Y4N2S3 (C2/m), for T = 600 K by DFT-r2SCAN → phononic part of the thermal conductivity 4.4 W m⁻¹ K⁻¹, isotope-pure lattice thermal conductivity (LTC) 4.4 W m⁻¹ K⁻¹, lattice thermal conductivity at a crystallite size of 100 nm 3.2 W m⁻¹ K⁻¹, thermal diffusivity of the lattice 2.4 mm²/s, ρc_v 1.87 MJ/(m³ K), anharmonic linewidth/frequency (heat-capacity-weighted, %) 2.4
ZrP2S7 (Fddd), for T = 600 K by r2SCAN+rVV10 → phononic part of the thermal conductivity 1.1 W m⁻¹ K⁻¹, isotope-pure lattice thermal conductivity (LTC) 1.1 W m⁻¹ K⁻¹, lattice thermal conductivity at a crystallite size of 100 nm 0.89 W m⁻¹ K⁻¹, thermal diffusivity of the lattice 0.67 mm²/s, ρc_v 1.65 MJ/(m³ K), anharmonic linewidth/frequency (heat-capacity-weighted, %) 2.8